compound & system & method & remark & result \\
\hline
(Ga, V)-codoped t-ZrO2 (P42/nmc) with dopants on 3.12% and 3.12% of cation sites, respectively & fully relaxed Zr30GaVO64 supercell, one special quasi-random structure & r²SCAN & the same calculation in r2SCAN+rVV10 missed its lab check & average clamped static dielectric constant 48.0; smallest eigenvalue of the static ε_r tensor at zero strain change 19.4; intermediate principal low-frequency dielectric constant at constant strain, ionic plus electronic 60.9; highest principal static relative permittivity at constant strain 63.6 \\
monoclinic (P21/c) HfO2 with Be on 3.12% of the cation sites and compensating vacancies on 1.56% of the O sites & clamped to the polar phase's (111) plane at -2% biaxial strain, in its own lowest orientation, one quasi-random Hf31BeO63 cell & GGA-PBEsol & not checked against measurements; the monoclinic phase is strongly distorted & average clamped static dielectric constant 21.1; static permittivity normal to the film at fixed strain, with its long axis at about 55° to the film's normal, its twofold axis at about 55° to the film's normal and the normal within its acute angle 21.4; average high-frequency dielectric constant ε_∞ 4.89; smallest eigenvalue of the static ε_r tensor at zero strain change 15.9; intermediate principal low-frequency dielectric constant at constant strain, ionic plus electronic 20.7; highest principal static relative permittivity at constant strain 26.7 \\
HfO2 (tetragonal, P42/nmc) with [Y] = 6.25% of cation sites, compensating [V_O] = 1.56% of O sites and the dopants filling consecutive cation planes normal to the FE-phase b axis one by one & no external stress, supercell composition Hf30Y2O63 & HSE & the same calculation in r2SCAN+rVV10 missed its lab check; the tetragonal cell is distorted, and is tetragonal only on average; the cell is held, and may deform if free; functionals disagree widely & average clamped static dielectric constant 55.6; smallest eigenvalue of the static ε_r tensor at zero strain change 20.7; intermediate principal low-frequency dielectric constant at constant strain, ionic plus electronic 49.5; highest principal static relative permittivity at constant strain 96.5 \\
anatase TiO2 with 3 Sb for Ti and 1 Li for Ti in 16 formula units & lowest arrangement found, stress-free, space group C2, the ideal anatase cell's axes a ≤ b, single domain at 0 K and fixed strain & GGA-PBEsol & the same calculation in r2SCAN+rVV10 missed its lab check & mean static dielectric constant ε_0 34.5; static dielectric tensor component ε_aa 41.2; static dielectric tensor component ε_bb 41.2; c-axis static dielectric constant 20.9 \\
tetragonal (P42/nmc) Hf0.5Zr0.5O2 with Sc on 12.5% of the cation sites and Mo on 6.25% of the cation sites & stress-free, one quasi-random Hf13Zr13Sc4Mo2O64 cell & GGA-PBEsol & the same calculation in r2SCAN+rVV10 missed its lab check; the tetragonal cell is distorted, and is tetragonal only on average & average clamped static dielectric constant 40.7; smallest eigenvalue of the static ε_r tensor at zero strain change 24.3; intermediate principal low-frequency dielectric constant at constant strain, ionic plus electronic 41.9; highest principal static relative permittivity at constant strain 55.8 \\
(Ba, Mo)-codoped t-ZrO2 (P42/nmc) with dopants on 3.12% and 3.12% of cation sites, respectively & fully relaxed Zr30BaMoO64 supercell, one special quasi-random structure & DFT-LDA & the same calculation in r2SCAN+rVV10 missed its lab check & average clamped static dielectric constant 38.7; smallest eigenvalue of the static ε_r tensor at zero strain change 23.5; intermediate principal low-frequency dielectric constant at constant strain, ionic plus electronic 40.8; highest principal static relative permittivity at constant strain 51.7 \\
polar orthorhombic ZrO2 (space group Pca2_1) with 6.25% of the cations replaced by Zn and 6.25% by Mo & fully relaxed Zr28Zn2Mo2O64 supercell, one special quasi-random structure & HSE & - & average clamped static dielectric constant 29.0; low-frequency dielectric constant along [100], the long axis, at constant strain 21.6; ε_22^S (static) 30.6; ε_33^S (static, polar axis c) 34.7 \\
anatase polymorph of TiO2 with 3 Ta and 1 Li incorporated substitutionally at Ti sites for every 16 formula units & energetically lowest configuration found, stress-free, space group Pmm2, axes from ideal anatase (a ≤ b), single-domain state, 0 K, at constant strain & GGA-PBEsol & the same calculation in r2SCAN+rVV10 missed its lab check; the cell is polar, so this may be a frozen ferroelectric's response & mean static dielectric constant ε_0 69.3; static dielectric tensor component ε_aa 60.2; static dielectric tensor component ε_bb 123; c-axis static dielectric constant 24.4 \\
t-phase Hf0.25Zr0.75O2 (P42/nmc) with 3.12% Ba (cation-site basis) and 1.56% compensating O vacancies (O-site basis) & fully relaxed Zr24Hf7BaO63 supercell, one special quasi-random structure & r²SCAN & the same calculation in r2SCAN+rVV10 missed its lab check; the tetragonal cell is distorted, and is tetragonal only on average & average clamped static dielectric constant 43.1; smallest eigenvalue of the static ε_r tensor at zero strain change 24.1; intermediate principal low-frequency dielectric constant at constant strain, ionic plus electronic 47.4; highest principal static relative permittivity at constant strain 57.7 \\
perovskite CaTiO3:Cd (1 Cd_Ca per 8 f.u.) & no residual stress, S.G. Pm, a ≤ b ≤ c in the pseudocubic frame, single domain at 0 K under constant strain & r²SCAN+rVV10 with PBEsol's Born charges and ε∞ & this method missed its lab check; the perovskite cell's tilts and polarity may come from its cation order; the cell is polar, so this may be a frozen ferroelectric's response; r2SCAN+rVV10 overestimates undoped CaTiO3's permittivity & mean static dielectric constant ε_0 186; static dielectric tensor component ε_aa 214; static dielectric tensor component ε_bb 206; c-axis static dielectric constant 137 \\
Pca2₁ HfO2 with 12.5% La on cation sites, compensated by vacancies on 3.12% of O sites & (001) film, +2% epitaxial strain, one Hf28La4O62 SQS supercell & DFT-LDA & not checked against measurements; the polar phase is strongly distorted & average clamped static dielectric constant 25.8; low-frequency dielectric constant along the growth direction at constant strain 27.6; average high-frequency dielectric constant ε_∞ 5.06; low-frequency dielectric constant along [100], the long axis, at constant strain 22.4; ε_22^S (static) 27.3; ε_33^S (static, polar axis c) 27.6 \\
(La, W)-codoped t-HfO2 (P42/nmc) with dopants on 6.25% and 3.12% of cation sites, respectively & fully relaxed Hf29La2WO64 supercell, one special quasi-random structure & r²SCAN+rVV10 & this method missed its lab check; the tetragonal cell is distorted, and is tetragonal only on average & average clamped static dielectric constant 47.1; smallest eigenvalue of the static ε_r tensor at zero strain change 22.0; intermediate principal low-frequency dielectric constant at constant strain, ionic plus electronic 43.2; highest principal static relative permittivity at constant strain 76.3 \\
La- and F-doped o-Hf0.5Zr0.5O2 (Pca2₁), La on 12.5% of cation sites and F on 6.25% of anion sites & fully relaxed Hf14Zr14La4O60F4 supercell, one special quasi-random structure & r²SCAN+rVV10 & - & average clamped static dielectric constant 23.9; low-frequency dielectric constant along [100], the long axis, at constant strain 20.6; ε_22^S (static) 24.7; ε_33^S (static, polar axis c) 26.3 \\
tetragonal P42/nmc ZrO2 with Y substituting 6.25% of the cation sites and Cl substituting 3.12% of the anion sites & fully relaxed Zr30Y2O62Cl2 supercell, one special quasi-random structure & r²SCAN & the same calculation in r2SCAN+rVV10 missed its lab check; the tetragonal cell is distorted, and is tetragonal only on average; linear only in small fields & average clamped static dielectric constant 43.5; smallest eigenvalue of the static ε_r tensor at zero strain change 19.4; intermediate principal low-frequency dielectric constant at constant strain, ionic plus electronic 43.2; highest principal static relative permittivity at constant strain 67.9 \\
Al- and H-doped o-Hf0.5Zr0.5O2 (Pca2₁), Al on 6.25% of cation sites and H on 3.12% of anion sites & fully relaxed Hf15Zr15Al2O62H2 supercell, one special quasi-random structure & r²SCAN & - & average clamped static dielectric constant 24.0; low-frequency dielectric constant along [100], the long axis, at constant strain 19.9; ε_22^S (static) 25.9; ε_33^S (static, polar axis c) 26.2 \\
polar orthorhombic Hf0.5Zr0.5O2 (space group Pca2_1) with 6.25% of the cations replaced by La and 6.25% by Ta & (001) film, +2% epitaxial strain, one Hf14Zr14La2Ta2O64 SQS supercell & r²SCAN+rVV10 & not checked against measurements & average clamped static dielectric constant 28.4; low-frequency dielectric constant along the growth direction at constant strain 29.0; average high-frequency dielectric constant ε_∞ 4.91; low-frequency dielectric constant along [100], the long axis, at constant strain 22.4; ε_22^S (static) 33.7; ε_33^S (static, polar axis c) 29.0 \\
m-HfO2 (space group P21/c) with substitutional Y at 12.5% and Ge at 6.25% of cation sites plus charge-compensating vacancies at 3.12% of O sites & fully relaxed Hf26Y4Ge2O62 supercell, one special quasi-random structure & r²SCAN & - & average clamped static dielectric constant 17.3; smallest eigenvalue of the static ε_r tensor at zero strain change 14.8; intermediate principal low-frequency dielectric constant at constant strain, ionic plus electronic 17.8; highest principal static relative permittivity at constant strain 19.3 \\
Pca2₁ ZrO2 with 12.5% Sc on cation sites, compensated by vacancies on 3.12% of O sites & (001) film, -2% epitaxial strain, one Zr28Sc4O62 SQS supercell & r²SCAN+rVV10 & not checked against measurements; the polar phase is strongly distorted; linear only in small fields & average clamped static dielectric constant 35.9; low-frequency dielectric constant along the growth direction at constant strain 60.3; low-frequency dielectric constant along [100], the long axis, at constant strain 21.3; ε_22^S (static) 26.3; ε_33^S (static, polar axis c) 60.3 \\
(Y, W)-codoped t-HfO2 (P42/nmc) with dopants on 6.25% and 3.12% of cation sites, respectively & fully relaxed Hf29Y2WO64 supercell, one special quasi-random structure & GGA-PBEsol & the same calculation in r2SCAN+rVV10 missed its lab check; the tetragonal cell is distorted, and is tetragonal only on average; functionals disagree widely; the atoms moved further after the cell was relaxed, which leaves some stress & average clamped static dielectric constant 32.4; smallest eigenvalue of the static ε_r tensor at zero strain change 25.3; intermediate principal low-frequency dielectric constant at constant strain, ionic plus electronic 35.1; highest principal static relative permittivity at constant strain 36.7 \\
Ruddlesden-Popper Sr4Ti3O10 with 1 La for Sr and 1 Sc for Ti in 2 formula units & lowest arrangement found, stress-free, space group P1, the ideal Ruddlesden-Popper cell's axes a ≤ b, single domain at 0 K and fixed strain & GGA-PBEsol & the same calculation in r2SCAN+rVV10 missed its lab check; the Ruddlesden-Popper cell can't hold tilts that may lower it; the cell is polar, so this may be a frozen ferroelectric's response & mean static dielectric constant ε_0 84.5; static dielectric tensor component ε_aa 124; static dielectric tensor component ε_bb 98.0; c-axis static dielectric constant 32.1 \\
polar orthorhombic Hf0.5Zr0.5O2 (space group Pca2_1) with 3.12% of the cations replaced by Mg and 6.25% by Ta & fully relaxed Zr15Hf14Ta2MgO64 supercell, one special quasi-random structure & r²SCAN+rVV10 & - & average clamped static dielectric constant 23.3; low-frequency dielectric constant along [100], the long axis, at constant strain 20.4; ε_22^S (static) 25.3; ε_33^S (static, polar axis c) 24.3 \\
Pca2₁ HfO2:N (3.12% anion-site substitution, 1.56% of O sites vacant for charge compensation) & epitaxial (001) film, in-plane biaxial strain of -2%, Hf32O61N2 supercell & r²SCAN+rVV10 & not checked against measurements & average clamped static dielectric constant 19.5; low-frequency dielectric constant along the growth direction at constant strain 20.9; average high-frequency dielectric constant ε_∞ 4.82; low-frequency dielectric constant along [100], the long axis, at constant strain 17.5; ε_22^S (static) 20.0; ε_33^S (static, polar axis c) 20.9 \\
polar orthorhombic HfO2 (space group Pca2_1) with 12.5% of the cations replaced by Y and 6.25% by W & fully relaxed Hf26Y4W2O64 supercell, one special quasi-random structure & r²SCAN & - & average clamped static dielectric constant 23.5; low-frequency dielectric constant along [100], the long axis, at constant strain 19.6; ε_22^S (static) 26.5; ε_33^S (static, polar axis c) 24.3 \\
vacancy-compensated P21/c ZrO2 with 12.5 cation% Al and 3.12% of the O sites empty (dopants filling adjacent cation layers in sequence, layer normal along c of the polar phase) & no external stress, supercell composition Zr28Al4O62 & GGA-PBEsol & - & average clamped static dielectric constant 19.6; smallest eigenvalue of the static ε_r tensor at zero strain change 16.8; intermediate principal low-frequency dielectric constant at constant strain, ionic plus electronic 19.4; highest principal static relative permittivity at constant strain 22.6 \\